Simulation summary

A Tc_Ge center in rutile germanium(IV) oxide (charge -1, spin 1, about D2h symmetry, nucleus: Tc with 6 O at 2.00 to 2.01 Å, part of the defect and with the most spin) was studied in PBEsol on HSE06 geometries (remark: transition-metal guests' couplings missed their lab check; the orbital term is left out, and may be large), where its isotropic ⁹⁹Tc hyperfine coupling a equals -256 MHz and its axial ⁹⁹Tc hyperfine coupling b (A∥ = a + 2b) equals 62.6 MHz.

Within r2SCAN on HSE06 geometries, a Tc-on-Ga substitution in gallium mononitride (GaN) (charge +1, spin 1/2, about Cs symmetry, nucleus: Tc with 4 N at 1.92 to 2.01 Å, part of the defect and with the most spin) (remark: transition-metal guests' couplings missed their lab check; the orbital term is left out, and may be large) is found to have an isotropic ⁹⁹Tc hyperfine coupling a of -243 MHz and an axial ⁹⁹Tc hyperfine coupling b (A∥ = a + 2b) of 108 MHz.

Within DD-PBE0 on HSE06 geometries, a Tc_Si center in zinc blende Si0.5Ge0.5 (an ordered alloy, charge 0, spin 1/2, about D2d symmetry, nucleus: Tc with 4 Ge at 2.42 to 2.43 Å, part of the defect and with the most spin) (remark: transition-metal guests' couplings missed their lab check; the orbital term is left out, and may be large) is found to have an isotropic ⁹⁹Tc hyperfine coupling a of -145 MHz and an axial ⁹⁹Tc hyperfine coupling b (A∥ = a + 2b) of 94.2 MHz.

Within PBEsol on HSE06 geometries, Tc on Ti's site in rutile TiO2 (P42/mnm) (charge -2, spin 3/2, about Cs symmetry, nucleus: Tc with 6 O at 1.97 to 2.06 Å, part of the defect and with the most spin) (remark: transition-metal guests' couplings missed their lab check; this charge is never the stable one; the orbital term is left out, and may be large) is found to have an isotropic ⁹⁹Tc hyperfine coupling a of -152 MHz and an axial ⁹⁹Tc hyperfine coupling b (A∥ = a + 2b) of 35.8 MHz.